First-principles data

## clean (111) surface of aluminum, surface Al atom (bonded to 9 Al, and to Si of the adsorbate; 0.2 Å above the adsorbate-free surface's top heavy atom) beside reacted Si2Cl6 (split into Cl5Si2 (on Al) and Cl (on Al)), adsorbed at a surface density of 0.91 × 10¹⁴ per cm²
PBEsol ΔSCF on r2SCAN+rVV10 geometries results
remark: its lab check passed, but had no case like this; other products may be lower
core-level Al 2p3/2 binding energy (from the Fermi level, calibrated to one measured line): 72.63 eV
core-level Al 2p3/2 binding-energy shift (relative to the substrate's own line): -0.02 eV